Computed values

Li2PtGe2 (I41/amd) by r2SCAN => ρ_calc 7.41 g/cc, decomposition energy ΔE_d (compound minus competing phases) 8 meV/atom, cohesive energy per atom 3.85 eV atom⁻¹, density of states at the Fermi level 0.29 per eV per atom
Sn8Pd40Y7Pr (I4/mmm) by r2SCAN => ρ_calc 9.80 g/cc, decomposition energy ΔE_d (compound minus competing phases) 24 meV/atom, density of states at the Fermi level 0.16 per eV per atom
YIn2Se4 (R-3m) by r²SCAN+rVV10 => ρ_calc 5.16 g/cc, decomposition energy ΔE_d (compound minus competing phases) 112 meV/atom, cohesive energy per atom 4.02 eV atom⁻¹, density of states at the Fermi level 0.51 per eV per atom
SnAgK (Pnma) by r²SCAN+rVV10 => ρ_calc 5.47 g/cc, cohesive energy per atom 2.65 eV atom⁻¹, density of states at the Fermi level 0.185 per eV per atom
Hf36B (P-3m1), spin-restricted by r2SCAN => ρ_calc 13.17 g/cc, cohesive energy per atom 6.44 eV atom⁻¹, density of states at the Fermi level 0.654 per eV per atom
Bi(N3)3 (P-1) by r2SCAN => ρ_calc 3.93 g/cc, decomposition energy ΔE_d (compound minus competing phases) 601 meV/atom, cohesive energy per atom 3.95 eV atom⁻¹
Cu2Sc7Te2 (Imm2) by r2SCAN => ρ_calc 4.76 g/cc, decomposition energy ΔE_d (compound minus competing phases) 18 meV/atom, cohesive energy per atom 4.28 eV atom⁻¹, density of states at the Fermi level 0.76 per eV per atom
SrGa2O4 (strontium gallate) (P2_1/c) by r2SCAN => ρ_calc 4.81 g/cc, decomposition energy ΔE_d (compound minus competing phases) -17 meV/atom, cohesive energy per atom 5.15 eV atom⁻¹
Y27LiB53 (P-6m2) by PBEsol => ρ_calc 5.12 g/cc, decomposition energy ΔE_d (compound minus competing phases) 27 meV/atom, density of states at the Fermi level 0.37 per eV per atom
Al2MgGeN4 (I-42m) by r2SCAN => ρ_calc 3.89 g/cc, decomposition energy ΔE_d (compound minus competing phases) 37 meV/atom, cohesive energy per atom 5.13 eV atom⁻¹
CdAgAsO4 (Pnma) by r2SCAN => ρ_calc 5.98 g/cc, decomposition energy ΔE_d (compound minus competing phases) 12 meV/atom, cohesive energy per atom 3.77 eV atom⁻¹
SnNaSbTe3 (P3m1) by r²SCAN+rVV10 => ρ_calc 5.68 g/cc, decomposition energy ΔE_d (compound minus competing phases) 0 meV/atom, cohesive energy per atom 2.93 eV atom⁻¹